Calculated properties

AgCu2GaS4 in Fmm2 | GGA-PBEsol | volume 18.8 Å³ per atom
Na3AlAs2 in Ibam, Sn substituting for As, 1 in 16 | HSE06 (remark: doubtful: it includes the strain energy of another functional's geometry) | ΔE_sub 2.22 eV
AgCuAsO4 in I-4, Pb substituting for Ag, 1 in 4 | mBEEF | net spin magnetic moment per cell 3 μ_B | maximum local spin moment 0.570 μ_B
Hf2TaAlC3 in R3m, neutral antisite C on the Al sublattice, 28 atoms/cell | r²SCAN | D(E) averaged from about 0.4 eV below to about 0.4 eV above E_F 0.284 states/eV per atom
Ag4In(10-11) surface in R-3m, 10.3 Å slab | HSEsol | WF 4.05 eV
C14 Laves phase CaCd2 | v2-sregTM | D(E) averaged from about 0.4 eV below to about 0.4 eV above E_F 0.496 states/eV per atom
Ca2GaBi4 in I4/mmm, neutral Ca vacancy, 28-site supercell, all Δμ = 0 relative to the elemental phases | PET-MAD-S 1.6 (machine-learned potential) | formation enthalpy 2.57 eV
Cu2ZnIn2S5 in Cm | r²SCAN | formation energy -0.71 eV/atom
orthorhombic erbium manganite | GGA-PBEsol | formation energy -2.63 eV/atom
Ga6P2As3Sb in Pmm2, neutral Ga vacancy (site 3 of 4), 24 atoms/cell | r²SCAN | computed width of the largest electronic gap close to E_F 0.683 eV | computed energy of the lowest unoccupied state relative to the highest occupied state 0.000 eV
YbFe4Ge2 in P42/mnm | PBEsol+SOC (remark: 4f moments left out) | D(E) averaged from about 0.4 eV below to about 0.4 eV above E_F 0.963 states/eV per atom | maximum local spin moment 1.175 μ_B | maximum absolute m_orb over all atomic sites 0.044 μ_B
ordered Mg0.25Cd0.25Zn0.5Se0.5S0.5 in Cm | GGA-PBEsol | formation energy -0.82 eV/atom
ordered Cd0.4Zn0.6O in Imm2, Cu substitutional on Zn (site 1 of 2), 1/9 substitution | LDA (remark: doubtful: it includes the strain energy of another functional's geometry) | ΔE_sub 2.85 eV
BaCaGeS4 in P21/m, Br substituting for S (site 1 of 3), 1 in 16 | LDA (remark: doubtful) | computed width of the largest electronic gap close to E_F 1.038 eV
Sr3Al3Ge2NbO14 in P321 | MS-B86bl | volume 13.6 Å³ per atom
NbReS4 in P-1, free-standing 2D crystal, number of layers: 1 | r²SCAN (remark: doubtful: it includes the strain energy of another functional's geometry) | formation energy -0.90 eV/atom